Calculated properties

diamond cubic Si in Fd-3m, Sb on Si's site next to Se on Si's site, charge 0, spin 1/2, about C3v symmetry, nucleus: Si with 3 Si at 2.33 to 2.34 Å and 1 Se at 2.42 Å, with the most spin, mean of 3 alike / DD-PBE0 on HSE06 geometries (remark: probably depends on the cell's size) / net spin on the atom (in its Voronoi cell): 0.095 electrons
a 5-layer stack of H-MoTe2 in AbA BcB CaC AbA BcB stacking, sites lettered from the bottom, anions in capitals / rev-vdW-DF2 (remark: not checked against measurements; sensitive to the choice of valence shells) / interlayer binding energy (per interface): 22.84 meV/Å²
ordered Hf₀.₅Zr₀.₅O₂ in No. 7, N at an interstitial site, net spin 1 μB at charge +4 and 0 μB at charge +3, in a metastable form at charge +4 / HISS (remark: one charge is never the lowest (negative U); the host also self-traps holes; from an extrapolated curve; such barriers missed their lab check, and real ones can be far lower) / Marcus capture barrier (hole capture at charge +3): 0.09 eV
adsorbed Sb2 cluster on otherwise adsorbate-free wurtzite ZnO(10-10), lowest form found, unreacted with the surface / rev-vdW-DF2 (remark: the same calculation in r2SCAN+rVV10 missed its lab check) / binding energy per atom against isolated adatoms (positive if bound): 0.82 eV / energy to detach one atom as an isolated adatom: 1.64 eV / binding energy per atom against free atoms (positive if bound): 2.74 eV
α-AlF₃(01-12), five-coordinated site, ligand transfer F* + BCl3 → Cl* + BFCl2, which hands Cl to a top Al atom (originally bonded to 5 F; already with 1 Cl in place of as many F), 1.92 nm² cell / HSE06-D3(BJ)//r2SCAN+rVV10 (remark: not checked against measurements; other bonds change too; the ligand ends on another atom) / reaction energy (from the most strongly bound state found to the separated products): 1.06 eV
Y on Ni's site in amorphous Ni50Zr50, mean over sites / PBEsol on r2SCAN geometries (remark: the same calculation in r2SCAN missed its lab check; a learned potential made the glass; only 1 site gave a value; sites were chosen for an easy hop of the host's atom) / activation energy of the vacancy hop relative to Ni's own (barrier difference less binding): -0.53 eV
MFM capacitor at V = 0 (film: Pca21 Hf₀.₅Zr₀.₅O₂ (001), both electrodes: TaN (111) with Ta termination), 8 cation planes thick, ordered alloy, rock-salt TaN strained to fit the film, abrupt single-domain model, polarization counted from cubic fluorite, with 1/2 N added for each outermost cation at its top interface, at the top electrode / r2SCAN+rVV10 (remark: this method missed its lab check; an electrode reconstructed; includes any change in the interface's bonding) / change in the electron barrier on polarization switching (pointing away from the electrode minus toward it): 0.06 eV / effective screening length: 0.005 Å
platinum monosilicide (PtSi) in No. 62, MnP-type structure, axes b < a < c, in shear on (101) along [010], other stresses relaxed / r2SCAN (remark: in r2SCAN the structure is unstable, or nearly so, even before it's strained) / volume change (at 1.4% shear strain): 0.0 % / volume change (at 3.5% shear strain): 0.1 % / volume change (at 7% shear strain): 0.4 % / volume change (at 10.5% shear strain): 0.9 % / volume change (at 12.2% shear strain): 1.3 % / volume change (at 14% shear strain): 1.8 %
N on O's site near the interface of amorphous SiO2 on amorphous InGaZnO4, 1.3 Å into the amorphous InGaZnO4 from interface 1, at a site bonded to 1 Ga + 2 In / TASK (remark: one site in one model; a metastable level in HSE06; the glass itself may hold the carrier; not converged with the cell's size; the same calculation in HSE06 missed its lab check) / transition level above valence band of amorphous InGaZnO4 (+1/0): 0.13 eV
Co(CH₂CHCH₂)(CO)₃* → Co(CH₂CHCH)(CO)₃* + H* elementary reaction on Si-terminated CoSi₂ ((111) facet) with an H precoverage of 8.1 per nm², 1.49 nm² cell / RPBE//rev-vdW-DF2 (remark: the layer has a lower arrangement that the search missed; the barrier may be far too high, as the path may not begin at the reactant's lowest pose; the reactant is unbound in this method, so this means little) / activation barrier from the adsorbed reactant: 0.82 eV
monoclinic HfO2 in P21/c, Al on Hf's site next to W on Hf's site, charge -2, spin 3/2, about C1 symmetry, nucleus: W with 6 O at 2.02 to 2.23 Å, part of the defect and with the most spin / r2SCAN on HSE06 geometries (remark: transition-metal guests' couplings missed their lab check; the orbital term is left out, and may be large; the isotropic part lacks core polarization; in a test radical the isotropic part was over 25% off the all-electron value) / axial ¹⁸³W hyperfine coupling b (A∥ = a + 2b): 1.49 MHz
α-aluminum(III) oxide, Ag at an interstitial site, net spin 0 μB at charge +1 and 1 μB at charge 0 / HISS (remark: the same atoms are lower as another defect; one charge is never the lowest (negative U); such values missed their lab check) / vertical photoionization energy (electron release from charge 0): 3.49 eV / vertical emission energy if radiative (hole capture at charge 0): 5.96 eV
gas-phase ligand exchange Rh(C2H4)2(acac) + SiH3N(CH3)2 → Rh(N(CH3)2)(C2H4)2 + SiH3OC(CH3)(CHC(CH3)(O)), acac: acetylacetonate / ωB97M-V//ωB97X-D3(BJ) (remark: not checked against measurements) / reaction enthalpy at 298 K: 159.1 kJ/mol / Gibbs energy of reaction at 100 °C and 1 bar: 152.0 kJ/mol / Gibbs energy of reaction at 200 °C and 1 bar: 150.0 kJ/mol / Gibbs energy of reaction at 300 °C and 1 bar: 148.0 kJ/mol / Gibbs energy of reaction at 400 °C and 1 bar: 145.9 kJ/mol
Cl on O's site in amorphous InGaZnO4 (cooled at 270 K/ps), at an O site originally bonded to Ga at 1.87 Å, Zn at 2.03 Å, Zn at 2.05 Å, In at 2.26 Å / r2SCAN (remark: a learned potential made the glass; not checked against measurements; one site in one model; one of its charges may have a lower form; includes a lasting rearrangement of the glass; in a larger cell the conduction band may take its electrons) / transition level below conduction band (+1/-1): -0.59 eV
Ta₂AlC (tantalum aluminum carbide) in No. 194, B at an interstitial site, B takes a site of C and pushes that atom out, under 1 bar each of B2H6 and H2, if no compound forms / r2SCAN (remark: not checked against measurements; the lowest interstitial has a host atom off its site, which may take a high barrier to reach; in the undisturbed crystal it would dissolve less, bind to vacancies more strongly and perhaps move faster) / log10 of the solubility in B atoms per host atom (100 °C): -6.7
initially bare Al(100), then modified (added F: 12.6 per nm²), recoil ejection of AlF from the surface, kick along the outward normal to the group AlF as a whole with ligands that it shared with its neighbours, which has 5 Al-F, 2 Al-Al and 1 F-Al bonds to the surface and whose Al lies 1.16 Å below the highest atom, 1.27 nm² cell at 0 K, one trajectory after a recoil of 13.35 eV / r2SCAN molecular dynamics / magnetic moment within the AlF's atomic spheres (at 72.1 fs): 0.32 μB / magnetic moment within the AlF's atomic spheres (at 87.09 fs): 0.31 μB / magnetic moment within the AlF's atomic spheres (at 107.18 fs): 0.24 μB / magnetic moment within the AlF's atomic spheres (at 141.3 fs): 0.00 μB
In-Ga-Zn oxide (amorphous, 2:3:1 metal atomic ratio), In atom (bonded to 6 O; 3.12 Å from the defect) at an O vacancy with one H 6.0 Å away (charge -1; as H on metal; the missing O was bonded to 1 In and 2 Ga; the metals nearest to the vacant site are In at 2.0 Å, Zn at 2.3 Å, Ga at 2.5 Å, Ga at 3.0 Å and In at 3.1 Å) / LAK on r2SCAN geometries (remark: such values missed their lab check, which had only other elements; a learned potential made the glass; it may ionize in a larger cell; metals trap two of the electrons, and in HSE06 such forms are almost never as stable as charge +1) / quadrupole coupling C_Q of ¹¹⁵In: 222 MHz
4H-carborundum, B–Mg complex (B_Si–Mg_Si), 4H polytype, charge 0, C1 symmetry, local vibrational mode: the highest of 3, mostly of atoms other than the defect's B, in a phonon gap / r2SCAN (remark: its lab check passed, but had no case like this; the ground state's spin is unsure) / harmonic wavenumber: 702 cm-1 / harmonic wavenumber (¹⁰B in place of ¹¹B at the defect's B): 705 cm-1
corundum-type gallium sesquioxide, Be-for-Ga substitution / DD-RSH-CAM (remark: a charge may not be stable; the host's gap may be too wide; this method missed its lab check) / transition level above valence band (+2/+1): 1.85 eV / transition level below conduction band (+2/+1): 4.04 eV / transition level above valence band (+1/0): 2.10 eV / transition level below conduction band (+1/0): 3.80 eV / transition level above valence band (0/-1): 2.18 eV / transition level below conduction band (0/-1): 3.72 eV
GaN(10-10) surface with one NH₂ on every surface Ga atom and one H on every surface N atom, etch step *Ga + *NH + HF(g) + NH3(g) → *Ga-F + *NH-H + NH3(g) (HF splitting its H-F bond over Ga and NH, with NH3 as the proton's relay), 0.99 nm² cell / RPBE//r2SCAN+rVV10 (remark: not checked against measurements; a barrierless path may exist; a higher saddle may lie on the way; other bonds change too; the saddle covers only a later part of the step) / activation barrier (from an intermediate): 0.68 eV / transition-state energy (relative to the separated reactants): 0.22 eV / overall barrier (largest rise from any state to a later one, desorption included): 1.01 eV
an extra Au atom in amorphous SiO2, charge +1, Fermi level at mid-gap, mean over cells' lowest sites / HSE06 on r2SCAN geometries (remark: not checked against measurements; a learned potential made the glass) / solution energy (against a free Au atom): -0.22 eV
NF₃ on an initially clean (110) surface of InP, coverage 0.68 per nm², reacted: split into N (on In and P), 2 × F (on P) and F (on In), 3 F-N bonds opened / rev-vdW-DF2//r2SCAN+rVV10 (remark: the same calculation in r2SCAN+rVV10 missed its lab check; other products may be lower) / reactive adsorption energy from the gas (negative if exothermic): -7.82 eV
Si diffusion along the Σ11 (113)[1-10] symmetric tilt grain boundary in fcc Rh / r2SCAN (remark: this method missed its lab check) / migration barrier of the pair of substitutional Si and a vacancy on Rh sites (along [1-10]): 1.19 eV / migration barrier of the pair of substitutional Si and a vacancy on Rh sites (along [33-2]): 1.35 eV / migration barrier of the Si interstitial or interstitialcy (along [1-10]): 2.45 eV / migration barrier of the Si interstitial or interstitialcy (along [33-2]): 2.55 eV
amorphous SiO2 with 1.4 free OH per nm², ligand transfer O* + BF3 → O-BF2* + F*, which hands F to a top Si atom (originally bonded to 4 O), 1.45 nm² cell / ωB97M-V//r2SCAN+rVV10 (remark: not checked against measurements; one patch of a glass that a learned potential made; the site is in a strained three-membered ring; the surface is metastable, as it has a lower form) / adsorption energy before reaction (negative if bound): -0.52 eV / reaction energy (from the separated reactants to the product): -1.90 eV